BiInO4 [Cmmm, No. 65], under biaxial strain of -1.5% in the (001) plane; r2SCAN+D3(BJ); energy relative to the unstrained cell 4.516 meV/atom; mean in-plane stress, positive in tension -3.679 GPa
Pb3S4Sn [Amm2, No. 38], under biaxial strain of -0.8% in the (001) plane; rVV10; energy relative to the unstrained cell 1.339 meV/atom; mean in-plane stress, positive in tension -1.026 GPa
monoclinic As2Se3 [P21/c], -1% uniaxial strain along [001]; r2SCAN+D3(BJ); energy relative to the unstrained cell 0.688 meV/atom; uniaxial stress, positive in tension -0.816 GPa
AlPS4 (aluminum thiophosphate) [I-4, No. 82], under biaxial strain of -3% in the (001) plane; r2SCAN+D4; energy relative to the unstrained cell 3.164 meV/atom; mean in-plane stress, positive in tension -0.746 GPa
n = 2 Ruddlesden–Popper O7Sr3Ti2, +0.75% [100]/[001] shear strain; r2SCAN; energy relative to the unstrained cell 0.188 meV/atom; shear stress 0.623 GPa
BeCdS4Zn2 [R3m, No. 160], under biaxial strain of -3% in the (0001) plane; MACE-MPA-0 (machine-learned potential); energy relative to the unstrained cell 15.40 meV/atom; mean in-plane stress, positive in tension -4.242 GPa
ordered MgS0.2Se0.8 [I4/mmm, No. 139], under biaxial strain of -1.5% in the (001) plane; PBEsol; energy relative to the unstrained cell 4.413 meV/atom; mean in-plane stress, positive in tension -2.442 GPa
CSi6Sn [P-42m, No. 111], under biaxial strain of -2.4% in the (001) plane; SCAN+rVV10; energy relative to the unstrained cell 13.04 meV/atom; mean in-plane stress, positive in tension -4.795 GPa
AlBCu2S4 [I-4, No. 82], under biaxial strain of -0.8% in the (001) plane; r2SCAN; energy relative to the unstrained cell 0.854 meV/atom; mean in-plane stress, positive in tension -1.077 GPa
Ag4O3S3 [P1, No. 1], under biaxial strain of -1% in the (100) plane; PBEsol; energy relative to the unstrained cell 0.828 meV/atom; mean in-plane stress, positive in tension -0.792 GPa
NaPRb2 [P6_3/mmc, No. 194], under biaxial strain of +1.5% in the (0001) plane; rSCAN; energy relative to the unstrained cell 1.374 meV/atom; mean in-plane stress, positive in tension 0.508 GPa
LaMgNi2P2 [P-3m1, No. 164], under biaxial strain of -1% in the (11-20) plane; MACE-MPA-0 (machine-learned potential); energy relative to the unstrained cell 1.741 meV/atom; mean in-plane stress, positive in tension -1.719 GPa
stannite Cu2ZnGeSe4 [I-42m], +3.6% shear strain between [001] and [100]; r2SCAN; energy relative to the unstrained cell 3.680 meV/atom; shear stress 1.506 GPa
Ag2AuF6Na3 [C2/m, No. 12], under biaxial strain of -0.8% in the (001) plane; SevenNet-0 (machine-learned potential); energy relative to the unstrained cell 0.277 meV/atom; mean in-plane stress, positive in tension -0.337 GPa
KGaSe2 [C2/c], +1.6% biaxial strain in the (001) plane; PET-OMAD-S (machine-learned potential); energy relative to the unstrained cell 1.114 meV/atom; mean in-plane stress, positive in tension 0.375 GPa
Ge3Si [R3m], +2% biaxial strain in the (0001) plane; GFN1-xTB (tight binding); energy relative to the unstrained cell 8.174 meV/atom; mean in-plane stress, positive in tension 2.655 GPa